Formula, Symmetry, System, Functional, Remark, Surface energy [J/m2]
TiCoGa₂ intermetallic, "Cmcm, orthorhombic", "(001) facet, t_film = 9.2 Å", r2SCAN, -, 1.92
RhZn, Pm-3m, "(110) surface, 18.9 Å film", PET-OMAD-S (machine-learned potential), -, 1.86
Ti₂TaSn intermetallic, "P4/mmm, tetragonal", "(110) facet, t_film = 7.2 Å", PET-OMat-S (machine-learned potential), -, 1.61
cesium sodium manganese hydride Cs₂NaMnH₆, "P3̄m1, trigonal", "(112̄0) facet, t_film = 6.2 Å", MS0, doubtful: it includes the strain energy of another functional's geometry, 0.23
KBiSSe, "R3m, rhombohedral", "(112̄0) facet, t_film = 4.2 Å", LDA, doubtful: it includes the strain energy of another functional's geometry, 0.34
Mg₅In intermetallic, "R32, rhombohedral", "(101̄0) facet, t_film = 9.5 Å", r2SCAN, -, 0.74
Fe₄Pt₄Ni intermetallic, "I4/mmm, tetragonal", "(110) facet, t_film = 11.4 Å", HSE06, doubtful: it includes the strain energy of another functional's geometry, 1.78
BaSn2Te3, C2/c, "(100) surface, 14.0 Å film", TPSS, doubtful: it includes the strain energy of another functional's geometry, 0.21
Sc6Sb5Se, C2/m, "(010) surface, 6.1 Å film", PET-OMAD-S (machine-learned potential), -, 1.18
barium zinc oxide, "Pna2₁, orthorhombic", "(100) facet, t_film = 12.6 Å", SevenNet-l3i5 (machine-learned potential), -, 0.30
rubidium palladium hydride Rb₂PdH₂, "I4/mmm, tetragonal", "(110) facet, t_film = 9.0 Å", HSE06, doubtful: it includes the strain energy of another functional's geometry, 0.17
Sc₄Rh₂NiGa intermetallic, "R3̄m, rhombohedral", "(101̄0) facet, t_film = 5.2 Å", HSE06, doubtful: it includes the strain energy of another functional's geometry, 1.58
Co₇Ga₃ intermetallic, "C2/m, monoclinic", "(010) facet, t_film = 4.0 Å", PBEsol, -, 1.97
Ti₆TaCo₅ intermetallic, "Immm, orthorhombic", "(001) facet, t_film = 12.6 Å", PBEsol, -, 2.18
copper gallium silicide Cu₇GaSi₂, "I4/mmm, tetragonal", "(100) facet, t_film = 4.0 Å", BEEF-vdW, doubtful: it includes the strain energy of another functional's geometry, 0.98
Ta₂CN, "Cmc2₁, orthorhombic", "(110) facet, t_film = 4.1 Å", HSE06, doubtful: it includes the strain energy of another functional's geometry, 2.84